First-principles data

The neutral Ca vacancy in cubic Ra2CaPtO6 in Fm-3m (40-atom supercell) was studied in r2SCAN-L, where its electronic DOS in a window of about ±0.4 eV centered on the Fermi energy equals 0.714 states/eV per atom. Within HSE12s, a Zn dopant on a Co site in cubic CoPt3 in Pm-3m (substituted fraction x = 1/8) is found to have an electronic DOS in a window of about ±0.4 eV centered on the Fermi energy of 0.534 states/eV per atom, a spin polarisation near the Fermi level of -1.58 % and a max. atomic spin moment m_s of 2.656 μB. The neutral Sb vacancy in rhombohedral InGa3As3Sb in R3m (32-atom supercell) was studied in r2SCAN+D3(BJ)-ATM, where its electronic DOS in a window of about ±0.4 eV centered on the Fermi energy equals 0.116 states/eV per atom. V4MoRh5 in P4/mmm was studied in r2SCAN+SOC, where its electronic DOS in a window of about ±0.4 eV centered on the Fermi energy equals 0.968 states/eV per atom. Within MS-PBEl, a neutral Sn interstitial in AgMnSnSe4 in Imma (28-atom cell) is found to have an electronic DOS in a window of about ±0.4 eV centered on the Fermi energy of 0.282 states/eV per atom, a spin polarisation near the Fermi level of 28.78 %, a net magnetic moment of the simulation cell (spin only) of 14.75 μB and a max. atomic spin moment m_s of 3.946 μB. A neutral Cu-on-Ga antisite defect (site 3 of 3) in monoclinic ZrCu6Ga6 in C2/m (26-atom supercell) was studied in DFT-LDA, where its electronic DOS in a window of about ±0.4 eV centered on the Fermi energy equals 0.291 states/eV per atom. tetragonal Ca2Pd4InSb3 in P-4m2 was studied in rev-vdW-DF2, where its electronic DOS in a window of about ±0.4 eV centered on the Fermi energy equals 0.498 states/eV per atom. Within r2SCAN meta-GGA, orthorhombic Zr2PtPd5 in Pbam is found to have an electronic DOS in a window of about ±0.4 eV centered on the Fermi energy of 0.610 states/eV per atom. Within r2SCAN meta-GGA, an Ag dopant on a Bi site in trigonal Ni2In2Bi in P3m1 (substituted fraction x = 1/6) is found to have an electronic DOS in a window of about ±0.4 eV centered on the Fermi energy of 0.431 states/eV per atom. tetragonal BaNb7O9 in P4/mmm was studied in HSE12s, where its electronic DOS in a window of about ±0.4 eV centered on the Fermi energy equals 0.162 states/eV per atom. A neutral Cu-on-Pt antisite defect (next to 2 Cu and 10 Pt) in L13 Pt3Cu (32-atom supercell) was studied in HSE06 hybrid DFT, where its electronic DOS in a window of about ±0.4 eV centered on the Fermi energy equals 0.576 states/eV per atom. Within HSE06 hybrid DFT, Ni substituting for Au in Y5Ru2Au in Fmmm (1 in 4) is found to have an electronic DOS in a window of about ±0.4 eV centered on the Fermi energy of 0.632 states/eV per atom. Within rVV10, a neutral Pt-on-Ti antisite defect (site 2 of 2) in monoclinic Ti2Pt2Se7Te in Pm (24-atom supercell) is found to have an electronic DOS in a window of about ±0.4 eV centered on the Fermi energy of 0.377 states/eV per atom. Within TASK, tetragonal Cu3AsS4 in I-42m is found to have an electronic DOS in a window of about ±0.4 eV centered on the Fermi energy of 0.137 states/eV per atom. the (111) cubic MnSb2 surface in Pa-3 (7.5 Å thick layer) was studied in HSE06 hybrid DFT, where its electronic DOS in a window of about ±0.4 eV centered on the Fermi energy equals 0.379 states/eV per atom, its spin polarisation near the Fermi level equals -4.08 % and its max. atomic spin moment m_s equals 4.132 μB. Within r2SCAN meta-GGA, a neutral Hf-on-vanadium antisite defect in rhombohedral Hf2V3Co in R-3m (24-atom supercell) is found to have an electronic DOS in a window of about ±0.4 eV centered on the Fermi energy of 0.927 states/eV per atom. The neutral Nb vacancy in tetragonal NbNi2 in I4/mmm (27-atom supercell) was studied in r2SCAN meta-GGA, where its electronic DOS in a window of about ±0.4 eV centered on the Fermi energy equals 0.816 states/eV per atom. Within r2SCAN meta-GGA, a Re dopant on an Al site in cubic V3Al in Pm-3n (doped with 12.5% rhenium) is found to have an electronic DOS in a window of about ±0.4 eV centered on the Fermi energy of 1.272 states/eV per atom. A Bi dopant on a Sb site in monoclinic Au7AgIn2Sb2 in C2/m (substituted fraction x = 1/4) was studied in DFT (PBEsol), where its electronic DOS in a window of about ±0.4 eV centered on the Fermi energy equals 0.397 states/eV per atom. A Ti dopant on a W site (next to 7 Ta and 7 W) in orthorhombic Ta7W5 in Cmmm (substituted fraction x = 1/10) was studied in DFT (PBEsol), where its electronic DOS in a window of about ±0.4 eV centered on the Fermi energy equals 0.916 states/eV per atom. An Ag dopant on a Zn site (site 3 of 3) in tetragonal SrZn11 in I41/amd (substituted fraction x = 1/22) was studied in DFT (PBEsol), where its electronic DOS in a window of about ±0.4 eV centered on the Fermi energy equals 0.205 states/eV per atom. The neutral Cu vacancy (site 2 of 2) in monoclinic AgCu4F8 in C2/m (26-atom supercell) was studied in BEEF-vdW (remark: doubtful: the average over energy may be far from the value at the Fermi level itself, and can even change the other way), where its electronic DOS in a window of about ±0.4 eV centered on the Fermi energy equals 0.430 states/eV per atom and its spin polarisation near the Fermi level equals -60.13 %. The neutral N vacancy (next to 4 Sc and 2 Zr) in orthorhombic Sc3ZrN4 in Cmmm (32-atom supercell) was studied in DFT (PBEsol), where its electronic DOS in a window of about ±0.4 eV centered on the Fermi energy equals 0.198 states/eV per atom. Within HSE06 hybrid DFT, a Ge dopant on a Sn site in NiAs-type PtSn (doped with 25% germanium) is found to have an electronic DOS in a window of about ±0.4 eV centered on the Fermi energy of 0.316 states/eV per atom.